At the DFT-LDA level, Ca4CdAg3 in Im-3m (remark: doubtful: it includes the strain energy of another functional's geometry) shows an energy of mixing from CaAg and CaCd in the Pm-3m structure of 15.27 meV/atom.